When orthorhombic TiGe₂SiO₈ (Cmmm) is calculated with MACE-MPA-0 (machine-learned potential), the ΔEf is -2.35 eV per atom.
When Ta5Ir4Pd (P4/mmm) is calculated with optPBE-vdW, the ΔEf is -0.54 eV per atom.